Calculated properties

formula; symmetry; system; functional; remark; result
P-AlCTi3; -; -; DFT (LDA); -; density of states within about 0.4 eV of the Fermi level 0.677 states/eV per atom
CCr2Mo2N3; P3m1; -; TPSS; -; density of states within about 0.4 eV of the Fermi level 0.497 states/eV per atom
Bi7Si; Pm-3m; -; DFT (r2SCAN); -; density of states within about 0.4 eV of the Fermi level 0.531 states/eV per atom
WMoGeSi3; P4mm; -; DFT (r2SCAN); -; density of states within about 0.4 eV of the Fermi level 0.122 states/eV per atom
B2 iron rhodium; Pm-3m; substitutional Mn impurity at the Fe site, 25% Mn; revTPSS; -; "density of states within about 0.4 eV of the Fermi level 0.739 states/eV per atom; spin polarisation near the Fermi level -34.92 %; net spin moment of the cell 17.86 μB; largest spin moment on one atom 3.797 μB"
GaAlNP; Pmm2; -; DFT (PBE); -; density of states within about 0.4 eV of the Fermi level 0.050 states/eV per atom
InAl3C3; P-6m2; Pb substituting for In, 1 in 4; DFT (PBE); -; density of states within about 0.4 eV of the Fermi level 0.271 states/eV per atom
CHfN2Ti2; P3m1; substitutional Zr impurity at the Hf site, 1 in 4; DFT (PBEsol); -; density of states within about 0.4 eV of the Fermi level 0.353 states/eV per atom
CuS2Zn; P3m1; substitutional P impurity at the S site (next to 1 Cu and 3 Zn), under +2% of biaxial strain in the (0001) plane, 5.56% P; RPBE; -; density of states within about 0.4 eV of the Fermi level 0.566 states/eV per atom
Na5C3N6; Im-3m; H substituting for C, 1 in 6; optB86b-vdW; doubtful; density of states within about 0.4 eV of the Fermi level 0.591 states/eV per atom
lanthanum nickel borocarbide (LaNi2B2C); I4/mmm; -; DFT (PBEsol); -; density of states within about 0.4 eV of the Fermi level 0.352 states/eV per atom
Al2CHf4N; P-3m1; neutral C monovacancy, 32-atom cell; DFT (LDA); -; density of states within about 0.4 eV of the Fermi level 0.409 states/eV per atom
N3Nb2Ta; Amm2; substitutional W impurity at the Ta site, 1 in 5; DFT (r2SCAN); -; density of states within about 0.4 eV of the Fermi level 0.083 states/eV per atom
AgPt; P-6m2; -; revPBE; doubtful; density of states within about 0.4 eV of the Fermi level 0.478 states/eV per atom
S2Se2TaW; P3m1; substitutional Sb impurity at the Ta site, 1 in 4; rev-vdW-DF2; -; density of states within about 0.4 eV of the Fermi level 0.241 states/eV per atom
Ga3P2Sb; P3m1; substitutional Zn impurity at the Ga site (next to 4 P), 8.33% Zn; DFT (LDA); -; density of states within about 0.4 eV of the Fermi level 0.088 states/eV per atom
GeSi7; R3; neutral Si-on-Ge antisite defect, 32-atom cell; optB88-vdW; -; density of states within about 0.4 eV of the Fermi level 0.112 states/eV per atom
Al4CuTi; I-4m2; -; DFT (PBE); -; density of states within about 0.4 eV of the Fermi level 0.449 states/eV per atom
C14 Cr2Hf; -; neutral Hf monovacancy, 36-atom cell; DFT (r2SCAN); -; density of states within about 0.4 eV of the Fermi level 0.987 states/eV per atom
Fe6PdPt; P4/mmm; substitutional Ni impurity at the Fe site (site 2 of 2), 1 in 24; DFT (PBEsol); -; "density of states within about 0.4 eV of the Fermi level 1.089 states/eV per atom; spin polarisation near the Fermi level -40.35 %; net spin moment of the cell 64.39 μB; largest spin moment on one atom 2.700 μB"
La3Sn7; Cmmm; substitutional In impurity at the Sn site (site 2 of 4), 14.3% In; LAK; -; density of states within about 0.4 eV of the Fermi level 0.510 states/eV per atom
CGe4Si; P3m1; -; DFT (PBE); -; density of states within about 0.4 eV of the Fermi level 0.115 states/eV per atom
BCoNi; Ima2; -; DFT (PBEsol); -; "density of states within about 0.4 eV of the Fermi level 1.005 states/eV per atom; spin polarisation near the Fermi level -18.50 %; largest spin moment on one atom 0.296 μB"
Si3Sn; R-3m; substitutional In impurity at the Sn site, 1 in 8; r2SCAN+SOC; -; density of states within about 0.4 eV of the Fermi level 0.079 states/eV per atom